Calculated properties

* Ga3Pd2Sr2 in C2/m: r²SCAN elastic modulus c44 41.8 GPa, elastic modulus c55 13.2 GPa, elastic modulus c66 7.0 GPa, elastic modulus c15 -11.0 GPa, elastic modulus c25 4.9 GPa, elastic modulus c35 4.1 GPa
* Rh5Y2P2 in P4/mmm: r²SCAN elastic modulus c11 266 GPa, elastic modulus c12 109 GPa, elastic modulus c13 111 GPa, elastic modulus c33 234 GPa, elastic modulus c44 95.9 GPa, elastic modulus c66 93.0 GPa
* ordered SnTe0.2Se0.8 in C2/m: r2SCAN+rVV10 elastic modulus c44 27.3 GPa, elastic modulus c55 39.5 GPa, elastic modulus c66 57.2 GPa, elastic modulus c15 -8.8 GPa, elastic modulus c25 -17.9 GPa, elastic modulus c35 25.8 GPa
* PtNi5Sc6 in Cmmm: r²SCAN elastic modulus c11 189 GPa, elastic modulus c12 84.7 GPa, elastic modulus c13 92.9 GPa, elastic modulus c22 188 GPa, elastic modulus c23 91.6 GPa, elastic modulus c33 181 GPa
* Ga3V8 in C2/m: r²SCAN elastic modulus c46 1.1 GPa
* PtAg5 in Cm: r²SCAN elastic modulus c44 33.0 GPa, elastic modulus c55 43.8 GPa, elastic modulus c66 29.3 GPa, elastic modulus c15 -13.8 GPa, elastic modulus c25 9.4 GPa, elastic modulus c35 6.8 GPa
* Rh5V in Cmmm: r²SCAN elastic modulus c11 418 GPa, elastic modulus c12 206 GPa, elastic modulus c13 210 GPa, elastic modulus c22 433 GPa, elastic modulus c23 189 GPa, elastic modulus c33 426 GPa
* ordered W0.5Mo0.5Te2 in Cmm2: r2SCAN+rVV10 (remark: elastically unstable) elastic modulus c44 -7.7 GPa, elastic modulus c55 51.4 GPa, elastic modulus c66 22.5 GPa
* AlAuNb4 in Cmmm: r²SCAN elastic modulus c11 220 GPa, elastic modulus c12 148 GPa, elastic modulus c13 125 GPa, elastic modulus c22 258 GPa, elastic modulus c23 134 GPa, elastic modulus c33 231 GPa
* AlAgBaF6 in P312: r²SCAN elastic modulus c11 90.1 GPa, elastic modulus c12 73.9 GPa, elastic modulus c13 42.5 GPa, elastic modulus c33 57.7 GPa, elastic modulus c44 25.4 GPa, elastic modulus c15 5.9 GPa
* yttrium dodecaboride in Fm-3m: r²SCAN elastic modulus c11 443 GPa, elastic modulus c12 114 GPa, elastic modulus c44 250 GPa
* Ta6WAl in Pm-3: r²SCAN elastic modulus c11 333 GPa, elastic modulus c12 142 GPa, elastic modulus c44 78.0 GPa
* Y2Co(SO4)2(TeO3)2 in P-1: r2SCAN+U elastic modulus c44 39.6 GPa, elastic modulus c55 39.3 GPa, elastic modulus c66 24.8 GPa, elastic modulus c14 6.0 GPa, elastic modulus c15 -14.2 GPa, elastic modulus c16 18.3 GPa
* Zn6Ca2Si3 in P-62m: r²SCAN elastic modulus c11 155 GPa, elastic modulus c12 51.1 GPa, elastic modulus c13 22.5 GPa, elastic modulus c33 157 GPa, elastic modulus c44 38.4 GPa
* praseodymium cuprate in Cmce: r²SCAN elastic modulus c11 250 GPa, elastic modulus c12 102 GPa, elastic modulus c13 104 GPa, elastic modulus c22 276 GPa, elastic modulus c23 105 GPa, elastic modulus c33 163 GPa
* IrTi2Se6 in C2/m: r2SCAN+rVV10 elastic modulus c11 45.4 GPa, elastic modulus c12 19.4 GPa, elastic modulus c13 37.4 GPa, elastic modulus c22 130 GPa, elastic modulus c23 21.2 GPa, elastic modulus c33 66.4 GPa